Computed values

According to PBEsol + Kubo-Greenwood, randomly distributed substitutional Ag on W sites in wolfram (Im3̄m) (defect-to-lattice-site ratio 6.0:100, frozen ions, orientationally averaged) (remark: spin-orbit coupling, which is left out, would probably raise it) has a residual electrical resistivity of 42.3 μΩ·cm and a specific residual resistivity of the defects ρ_0/c of 7.0 μΩ cm per % of sites.